DFT results

Crystal & Space group & System & Theory & Remark & Net moment [μB/atom] & experimental value \\
\hline
monoclinic Cl₄CrI₂V & C2/m, monoclinic & - & r²SCAN+rVV10 & not the ground state & 0.6 & - \\
tetragonal AlGaMn₂ & P4/mmm, tetragonal & - & optB86b-vdW & - & 0.9 & - \\
monoclinic Br₅IMg₂Mn & Cm, monoclinic & spins alternating (110) planes & PBEsol0 & - & 0.0 & - \\
CoCu2 & I4/mmm & - & WC & - & 0.5 & - \\
monoclinic MnSe₃V & P2₁/m, monoclinic & +2.25% biaxial strain in the (001) plane, other dimensions held & HSE12s & - & 0.0 & - \\
hexagonal Al₆FeGa₂ & P6̄2m, hexagonal & spins parallel & BEEF-vdW & - & 0.0 & - \\
cubic MnSn₃Sr & Pm3̄m, cubic & - & HSE06 hybrid DFT & not the ground state & 0.0 & - \\
tetragonal GeSeU & I4/mmm, tetragonal & - & mBEEF & - & 0.7 & - \\
tetragonal MnNi₆Ta & P4/mmm, tetragonal & - & HSE06 hybrid DFT & - & 0.7 & - \\
LaMn2Sn2N & Cmmm & - & HSE06 hybrid DFT & - & 0.0 & - \\
orthorhombic FeNi₄Pd₂Pt & Pmmm, orthorhombic & - & HISS & - & 1.0 & - \\
monoclinic NiO₆Sm₂Zn & C2/m, monoclinic & - & PBEsol+SOC & - & 1.0 & - \\
orthorhombic Cr₂Mn₂NbTa & Imm2, orthorhombic & - & v2-sregTM & - & 0.4 & - \\
triclinic C₁₀H₁₂Br₂CuN₄O₂ & P1̄, triclinic & - & Hartree-Fock & - & 0.0 & - \\
Ti5WCu4 & P4/mmm & on the lattice of Ti5WRu4 & DFT (PBEsol) & - & 0.3 & - \\
tetragonal Co₂NiPdPt₂ & P4mm, tetragonal & -1.5% biaxial strain in the (001) plane & DFT-LDA & - & 0.9 & - \\
cubic CoMo & Pm3̄m, cubic & on the lattice of TiCo & r2SCAN meta-GGA & - & 1.2 & - \\
orthorhombic GaMn₃ & Pmm2, orthorhombic & at 4 GPa & DFT (PBEsol) & doubtful & 0.3 & GaMn3 (tetragonal D0_22, I4/mmm) at ambient pressure: saturation moment per atom = 0.25 μB (approximate value) \\
tetragonal MnNa₂S₄Sn & I4̄, tetragonal & - & DFT (PBEsol) & - & 0.0 & - \\
monoclinic Co₂Fe₃Ni & C2/m, monoclinic & at 9 GPa & HSE12s & - & 2.3 & - \\
tetragonal As₄CaCo₄La & P4/mmm, tetragonal & - & PBEsol+SOC & - & 0.3 & - \\
rhombohedral CoFe₄In₂ & R3̄m, rhombohedral & +1.5% uniaxial strain along [0001] & DFT-LDA & - & 1.4 & - \\
trigonal Cr₄Se₈Ti & P3̄m1, trigonal & - & HSE06 hybrid DFT & - & 0.9 & - \\
TaNbCo4 & P-3m1 & - & HSE06 hybrid DFT & - & 1.6 & - \\